Relaxed structures from a DFT study of Mn on Ga's site at the Ga core of the Lomer edge dislocation in GaAs (F-43m)

They can include metastable forms and reference structures, such as a clean host or a free molecule. Learned potentials proposed many of the starting structures, and made any amorphous part.

The defect in the dipole's cell (As280Ga279Mn, charge +2, net moment 4 μB), relaxed in r2SCAN:
560
Lattice="19.9079 -20.1493 -2.0116 19.9108 20.1493 1.9971 0 0 16.0337" pbc="T T T"
Ga 19.947 -18.004 -0.009
As 22.041 -16.569 -0.013
As 18.07 -16.511 -0.011
Ga 20.448 -12.253 -0.012
Ga 24.439 -12.289 -0.013
Ga 16.553 -12.14 -0.01
Ga 12.635 -11.973 -0.007
As 26.512 -10.883 -0.011
As 18.539 -10.754 -0.011
As 22.46 -10.818 -0.013
As 10.618 -10.666 -0.005
As 14.642 -10.674 -0.01
Ga 8.633 -6.667 0
Ga 12.622 -6.662 -0.009
Ga 16.524 -6.557 -0.011
Ga 20.383 -6.479 -0.011
Ga 24.389 -6.472 -0.011
Ga 28.473 -6.38 -0.011
Ga 32.582 -6.381 -0.011
As 10.628 -5.361 -0.004
As 6.724 -5.221 0.001
As 14.529 -5.209 -0.009
As 18.378 -5.032 -0.009
As 22.331 -5.031 -0.009
As 26.364 -4.976 -0.011
As 34.692 -4.976 -0.012
As 30.528 -4.856 -0.011
Ga 9.397 -1.26 -0.003
Ga 11.868 -1.221 -0.003
Ga 5.559 -0.82 -0.002
Mn 15.483 -0.835 -0.011
Ga 19.671 -0.773 -0.008
Ga 1.539 -0.742 -0.001
Ga 23.724 -0.704 -0.008
Ga 37.319 -0.699 -0.014
Ga 27.82 -0.621 -0.01
Ga 33.229 -0.62 -0.013
As 19.549 -19.403 1.995
Ga 18.293 -15.096 1.993
Ga 22.261 -15.145 1.992
As 20.33 -13.675 1.991
As 24.348 -13.743 1.991
As 16.476 -13.516 1.994
Ga 18.546 -9.361 1.993
Ga 22.467 -9.372 1.991
Ga 26.505 -9.394 1.994
Ga 10.62 -9.322 1.998
Ga 14.642 -9.328 1.994
As 8.608 -8.01 2.003
As 12.634 -8.009 1.993
As 16.591 -7.93 1.992
As 20.485 -7.904 1.993
As 24.471 -7.931 1.993
As 28.515 -7.876 1.993
Ga 10.643 -4.03 1.998
Ga 6.843 -3.859 2.005
Ga 14.44 -3.833 1.988
Ga 18.175 -3.646 2.021
Ga 22.144 -3.602 1.995
Ga 26.229 -3.521 1.993
Ga 34.828 -3.522 1.992
Ga 30.528 -3.363 1.993
As 8.808 -2.523 2.006
As 12.466 -2.504 2.006
As 5.119 -2.21 2.001
As 16.188 -2.189 1.986
As 20.06 -2.16 2.001
As 24.066 -2.118 1.996
As 36.989 -2.116 1.99
As 28.228 -2.022 1.994
As 32.827 -2.022 1.992
Ga 8.184 1.913 2.005
Ga 12.955 1.95 2.016
Ga 4.055 2.097 2.002
Ga 17.125 2.058 1.995
Ga 21.18 2.133 1.996
Ga 25.126 2.204 1.996
Ga 35.92 2.207 1.989
Ga 28.79 2.685 1.994
Ga 32.256 2.684 1.992
As 10.577 3.14 2.017
As 6.238 3.462 1.998
As 14.957 3.454 2.008
As 19.067 3.544 1.988
As 23.059 3.63 1.997
As 26.766 3.936 1.995
As 34.279 3.937 1.99
As 30.523 4.283 1.993
Ga 8.598 7.724 2.002
Ga 12.627 7.717 2.002
Ga 16.7 7.856 2.001
Ga 20.69 7.889 2
Ga 24.589 8.008 1.998
Ga 28.51 8.177 1.994
As 10.615 9.243 2.001
As 14.626 9.26 2.001
As 18.681 9.328 2.001
As 22.601 9.39 2
As 26.501 9.476 1.998
Ga 24.634 13.587 2.001
Ga 16.76 13.677 2
Ga 20.764 13.67 2
As 18.819 15.122 1.998
As 22.779 15.113 1.998
Ga 19.948 -18.005 3.999
As 22.043 -16.569 3.995
As 18.071 -16.511 3.997
Ga 20.449 -12.253 3.996
Ga 24.439 -12.288 3.996
Ga 16.553 -12.14 3.999
Ga 12.634 -11.973 4.001
As 26.512 -10.882 3.999
As 18.538 -10.755 3.996
As 22.46 -10.818 3.995
As 10.617 -10.665 4.002
As 14.642 -10.673 3.998
Ga 8.632 -6.668 4.005
Ga 12.618 -6.666 3.995
Ga 16.517 -6.566 3.999
Ga 20.393 -6.49 4.004
Ga 24.389 -6.471 3.998
Ga 28.473 -6.379 3.997
Ga 32.582 -6.38 3.997
As 10.625 -5.36 4.003
As 6.723 -5.221 4.008
As 14.525 -5.213 3.991
As 18.383 -5.056 4.013
As 22.331 -5.03 4
As 26.364 -4.975 3.998
As 34.692 -4.976 3.996
As 30.528 -4.855 3.997
Ga 9.406 -1.238 4.01
Ga 11.842 -1.233 4.009
Ga 15.691 -0.852 3.997
Ga 5.551 -0.821 4.009
Ga 1.535 -0.743 4.008
Ga 19.697 -0.747 3.998
Ga 23.735 -0.7 4
Ga 37.318 -0.698 3.994
Ga 27.823 -0.621 3.998
Ga 33.229 -0.62 3.996
As 7.747 0.522 4.003
As 13.49 0.532 3.994
As 3.672 0.693 4.005
As 17.554 0.687 4.012
As 21.59 0.742 4.002
As 25.626 0.82 4.001
As 35.426 0.821 3.993
As 29.282 1.348 3.998
As 31.768 1.348 3.997
Ga 10.598 4.655 4.019
Ga 6.405 4.907 4.005
Ga 14.818 4.904 4.007
Ga 18.865 4.983 3.997
Ga 22.844 5.047 4.001
Ga 26.677 5.308 3.999
Ga 34.373 5.308 3.994
Ga 30.525 5.582 3.997
As 8.572 6.224 4.01
As 12.644 6.213 4.008
As 16.787 6.4 4.006
As 20.8 6.457 3.999
As 24.66 6.631 4.001
As 28.515 6.843 3.998
As 32.535 6.843 3.995
Ga 10.618 10.747 4.005
Ga 14.638 10.751 4.005
Ga 18.679 10.775 4.005
Ga 22.6 10.785 4.004
Ga 26.508 10.821 4.002
As 16.674 12.217 4.004
As 20.663 12.246 4.003
As 24.556 12.217 4.003
As 12.63 12.272 4.005
Ga 22.978 16.524 4.002
Ga 19.007 16.552 4.002
As 21.091 18.003 4
As 19.549 -19.403 6.003
Ga 18.294 -15.097 6.002
Ga 22.263 -15.146 6
As 20.331 -13.676 5.999
As 24.351 -13.745 5.998
As 16.477 -13.516 6.003
Ga 18.546 -9.364 6.001
Ga 22.47 -9.376 6.002
Ga 26.504 -9.392 6.001
Ga 10.619 -9.323 6.006
Ga 14.638 -9.331 6.004
As 8.607 -8.009 6.01
As 12.633 -8.009 6.001
As 16.589 -7.935 6.003
As 20.487 -7.91 6.006
As 24.47 -7.93 6.002
As 28.515 -7.875 6.001
Ga 10.62 -4.032 6.007
Ga 6.839 -3.862 6.015
Ga 14.399 -3.866 6.002
Ga 18.175 -3.632 6.006
Ga 22.141 -3.599 6.003
Ga 26.228 -3.521 6.002
Ga 34.827 -3.522 6
Ga 30.528 -3.362 6.001
As 8.792 -2.518 6.008
As 12.449 -2.518 6.013
As 5.113 -2.213 6.011
As 16.123 -2.218 6.017
As 20.057 -2.148 6.005
As 24.066 -2.117 6.004
As 36.988 -2.117 5.998
As 28.228 -2.022 6.003
As 32.827 -2.022 6
Ga 8.193 1.909 6.009
Ga 13.044 1.9 6.005
Ga 4.057 2.096 6.009
Ga 17.172 2.093 6.01
Ga 21.192 2.141 6.006
Ga 25.132 2.206 6.005
Ga 35.921 2.207 5.997
Ga 28.793 2.685 6.002
Ga 32.259 2.685 6
As 10.613 3.106 6.009
As 6.243 3.459 6.006
As 14.987 3.459 6.013
As 19.096 3.576 6.011
As 23.069 3.636 6.008
As 26.77 3.938 6.004
As 34.281 3.937 5.999
As 30.526 4.283 6.001
Ga 8.598 7.725 6.013
Ga 12.63 7.718 6.01
Ga 16.703 7.857 6.01
Ga 20.69 7.887 6.005
Ga 24.59 8.008 6.005
Ga 28.51 8.177 6.002
As 10.616 9.243 6.01
As 14.628 9.261 6.009
As 18.682 9.328 6.009
As 22.601 9.389 6.006
As 26.502 9.476 6.005
Ga 24.633 13.586 6.008
Ga 16.76 13.677 6.008
Ga 20.764 13.67 6.008
As 18.819 15.121 6.007
As 22.778 15.112 6.006
Ga 19.949 -18.005 8.007
As 22.043 -16.569 8.004
As 18.071 -16.511 8.006
Ga 20.449 -12.255 8.004
Ga 24.441 -12.291 8.003
Ga 16.552 -12.141 8.008
Ga 12.633 -11.974 8.011
As 26.512 -10.883 8.003
As 18.538 -10.757 8.005
As 22.463 -10.822 8.003
As 10.618 -10.662 8.012
As 14.64 -10.676 8.008
Ga 8.627 -6.669 8.016
Ga 12.609 -6.673 8.008
Ga 16.516 -6.566 8.006
Ga 20.387 -6.483 8.006
Ga 24.388 -6.47 8.006
Ga 28.473 -6.379 8.006
Ga 32.582 -6.38 8.006
As 10.62 -5.362 8.013
As 6.719 -5.223 8.018
As 14.517 -5.227 8.008
As 18.373 -5.042 8.008
As 22.329 -5.028 8.007
As 26.363 -4.975 8.006
As 34.692 -4.976 8.005
As 30.527 -4.855 8.006
Ga 9.402 -1.242 8.014
Ga 11.837 -1.245 8.015
Ga 5.551 -0.822 8.015
Ga 15.682 -0.824 8.011
Ga 1.535 -0.743 8.016
Ga 19.698 -0.745 8.01
Ga 23.735 -0.699 8.009
Ga 37.318 -0.699 8.002
Ga 27.824 -0.621 8.007
Ga 33.229 -0.62 8.004
As 7.748 0.522 8.01
As 13.488 0.522 8.017
As 3.673 0.693 8.012
As 17.56 0.691 8.013
As 21.592 0.744 8.011
As 25.628 0.82 8.009
As 35.426 0.821 8.001
As 29.283 1.348 8.006
As 31.769 1.348 8.005
Ga 10.614 4.634 8.013
Ga 6.409 4.906 8.01
Ga 14.822 4.904 8.015
Ga 18.878 5.002 8.014
Ga 22.849 5.051 8.012
Ga 26.68 5.31 8.008
Ga 34.373 5.309 8.003
Ga 30.526 5.582 8.005
As 8.582 6.213 8.012
As 12.648 6.21 8.014
As 16.79 6.403 8.016
As 20.811 6.47 8.015
As 24.665 6.634 8.011
As 28.518 6.845 8.007
As 32.536 6.843 8.003
Ga 10.618 10.748 8.013
Ga 14.639 10.752 8.013
Ga 18.68 10.775 8.014
Ga 22.598 10.782 8.013
Ga 26.507 10.821 8.01
As 16.675 12.216 8.013
As 20.663 12.246 8.012
As 24.554 12.215 8.012
As 12.631 12.272 8.013
Ga 22.973 16.523 8.011
Ga 19.005 16.552 8.011
As 21.088 18.002 8.009
As 19.55 -19.403 10.011
Ga 18.293 -15.097 10.01
Ga 22.262 -15.146 10.009
As 20.33 -13.676 10.008
As 24.349 -13.744 10.007
As 16.476 -13.516 10.012
Ga 18.546 -9.364 10.009
Ga 22.47 -9.377 10.006
Ga 26.506 -9.394 10.008
Ga 10.62 -9.322 10.019
Ga 14.639 -9.331 10.011
As 8.608 -8.009 10.022
As 12.634 -8.008 10.016
As 16.59 -7.935 10.009
As 20.488 -7.91 10.006
As 24.472 -7.931 10.009
As 28.515 -7.876 10.009
Ga 10.619 -4.032 10.017
Ga 6.839 -3.861 10.024
Ga 14.4 -3.866 10.011
Ga 18.176 -3.632 10.01
Ga 22.142 -3.599 10.012
Ga 26.229 -3.521 10.011
Ga 34.827 -3.521 10.009
Ga 30.528 -3.363 10.01
As 8.791 -2.517 10.017
As 12.45 -2.519 10.023
As 5.114 -2.212 10.019
As 16.125 -2.218 10.005
As 20.058 -2.148 10.014
As 24.066 -2.117 10.012
As 36.988 -2.116 10.007
As 28.228 -2.022 10.011
As 32.827 -2.022 10.008
Ga 8.194 1.91 10.014
Ga 13.046 1.9 10.026
Ga 4.057 2.096 10.017
Ga 17.173 2.093 10.015
Ga 21.192 2.142 10.016
Ga 25.132 2.206 10.014
Ga 35.921 2.207 10.005
Ga 28.793 2.685 10.01
Ga 32.259 2.685 10.009
As 10.614 3.106 10.017
As 6.243 3.46 10.013
As 14.988 3.46 10.02
As 19.096 3.576 10.019
As 23.07 3.636 10.017
As 26.771 3.938 10.012
As 34.281 3.937 10.007
As 30.526 4.284 10.01
Ga 8.598 7.725 10.012
Ga 12.63 7.719 10.016
Ga 16.703 7.858 10.02
Ga 20.691 7.887 10.023
Ga 24.59 8.009 10.017
Ga 28.511 8.179 10.012
As 10.617 9.243 10.016
As 14.628 9.261 10.018
As 18.683 9.329 10.02
As 22.602 9.39 10.02
As 26.502 9.478 10.016
Ga 24.631 13.585 10.017
Ga 16.759 13.677 10.017
Ga 20.763 13.669 10.017
As 18.818 15.121 10.015
As 22.776 15.112 10.015
Ga 19.947 -18.005 12.016
As 22.041 -16.569 12.012
As 18.07 -16.511 12.015
Ga 20.449 -12.254 12.013
Ga 24.439 -12.289 12.012
Ga 16.553 -12.14 12.016
Ga 12.634 -11.973 12.019
As 26.512 -10.883 12.013
As 18.539 -10.755 12.014
As 22.46 -10.818 12.012
As 10.618 -10.665 12.022
As 14.642 -10.673 12.016
Ga 8.632 -6.667 12.028
Ga 12.62 -6.665 12.021
Ga 16.519 -6.567 12.012
Ga 20.395 -6.492 12.009
Ga 24.39 -6.472 12.013
Ga 28.474 -6.379 12.014
Ga 32.582 -6.381 12.014
As 10.627 -5.36 12.024
As 6.724 -5.22 12.028
As 14.529 -5.215 12.024
As 18.386 -5.058 12.001
As 22.333 -5.031 12.014
As 26.364 -4.976 12.014
As 34.692 -4.976 12.013
As 30.528 -4.855 12.014
Ga 9.409 -1.235 12.017
Ga 11.844 -1.233 12.02
Ga 15.693 -0.85 12.023
Ga 5.553 -0.82 12.022
Ga 1.536 -0.742 12.024
Ga 19.698 -0.747 12.021
Ga 23.735 -0.7 12.017
Ga 37.318 -0.698 12.011
Ga 27.824 -0.621 12.015
Ga 33.229 -0.62 12.012
As 7.749 0.524 12.016
As 13.492 0.532 12.04
As 3.674 0.693 12.02
As 17.556 0.688 12.014
As 21.591 0.743 12.019
As 25.627 0.82 12.018
As 35.426 0.821 12.01
As 29.282 1.348 12.014
As 31.769 1.348 12.013
Ga 10.599 4.655 12.007
Ga 6.406 4.907 12.017
Ga 14.819 4.905 12.023
Ga 18.866 4.984 12.031
Ga 22.845 5.047 12.023
Ga 26.678 5.309 12.017
Ga 34.372 5.308 12.012
Ga 30.525 5.582 12.014
As 8.573 6.223 12.015
As 12.645 6.213 12.019
As 16.788 6.401 12.025
As 20.801 6.458 12.03
As 24.661 6.631 12.021
As 28.516 6.844 12.016
As 32.535 6.843 12.013
Ga 10.618 10.747 12.021
Ga 14.639 10.751 12.022
Ga 18.679 10.775 12.024
Ga 22.6 10.786 12.024
Ga 26.508 10.822 12.021
As 16.674 12.217 12.022
As 20.663 12.247 12.022
As 24.556 12.218 12.022
As 12.631 12.272 12.021
Ga 22.974 16.523 12.019
Ga 19.005 16.552 12.019
As 21.088 18.003 12.017
As 19.552 -19.404 14.02
Ga 18.293 -15.096 14.019
Ga 22.261 -15.145 14.017
As 20.33 -13.675 14.017
As 24.348 -13.743 14.016
As 16.476 -13.516 14.02
Ga 18.547 -9.361 14.018
Ga 22.467 -9.373 14.017
Ga 26.505 -9.394 14.018
Ga 10.621 -9.322 14.026
Ga 14.642 -9.328 14.02
As 8.608 -8.01 14.03
As 12.635 -8.009 14.023
As 16.592 -7.93 14.02
As 20.486 -7.904 14.019
As 24.472 -7.931 14.018
As 28.515 -7.876 14.018
Ga 10.645 -4.028 14.028
Ga 6.846 -3.859 14.035
Ga 14.443 -3.832 14.024
Ga 18.18 -3.648 13.993
Ga 22.146 -3.603 14.019
Ga 26.23 -3.521 14.019
Ga 34.828 -3.521 14.017
Ga 30.528 -3.363 14.018
As 8.809 -2.521 14.016
As 12.471 -2.504 14.029
As 5.122 -2.21 14.027
As 16.194 -2.192 14.032
As 20.063 -2.161 14.017
As 24.067 -2.118 14.02
As 36.99 -2.116 14.015
As 28.228 -2.022 14.02
As 32.827 -2.022 14.017
Ga 8.185 1.914 14.019
Ga 12.959 1.95 14.016
Ga 4.055 2.097 14.025
Ga 17.127 2.059 14.03
Ga 21.181 2.134 14.026
Ga 25.126 2.205 14.022
Ga 35.92 2.207 14.014
Ga 28.79 2.685 14.018
Ga 32.256 2.684 14.018
As 10.579 3.139 14.009
As 6.239 3.462 14.022
As 14.959 3.456 14.024
As 19.069 3.546 14.04
As 23.06 3.631 14.027
As 26.766 3.936 14.021
As 34.279 3.936 14.016
As 30.523 4.283 14.018
Ga 8.599 7.724 14.023
Ga 12.627 7.717 14.025
Ga 16.701 7.856 14.029
Ga 20.69 7.889 14.029
Ga 24.589 8.008 14.024
Ga 28.51 8.177 14.021
As 10.615 9.243 14.025
As 14.626 9.26 14.026
As 18.681 9.328 14.028
As 22.601 9.391 14.027
As 26.502 9.476 14.024
Ga 24.634 13.587 14.028
Ga 16.76 13.677 14.026
Ga 20.764 13.67 14.026
As 18.819 15.122 14.024
As 22.779 15.113 14.024
As 7.763 0.526 16.027
As 17.488 0.613 16.029
As 3.678 0.694 16.029
As 13.405 0.651 16.035
As 21.565 0.731 16.027
As 25.617 0.817 16.026
As 35.426 0.82 16.018
As 29.279 1.348 16.023
As 31.766 1.347 16.022
Ga 10.6 4.651 16.029
Ga 6.404 4.908 16.028
Ga 14.814 4.897 16.032
Ga 18.866 4.989 16.031
Ga 22.844 5.048 16.029
Ga 26.677 5.308 16.025
Ga 34.373 5.308 16.02
Ga 30.525 5.582 16.022
As 8.573 6.221 16.029
As 12.643 6.212 16.031
As 16.783 6.397 16.032
As 20.801 6.461 16.031
As 24.66 6.631 16.028
As 28.515 6.843 16.024
As 32.535 6.843 16.02
Ga 10.617 10.747 16.03
Ga 14.638 10.751 16.03
Ga 18.679 10.776 16.031
Ga 22.599 10.785 16.031
Ga 26.508 10.822 16.028
As 16.674 12.217 16.03
As 20.663 12.247 16.029
As 24.556 12.217 16.03
As 12.63 12.272 16.03
Ga 22.979 16.524 16.028
Ga 19.008 16.552 16.028
As 21.092 18.003 16.025
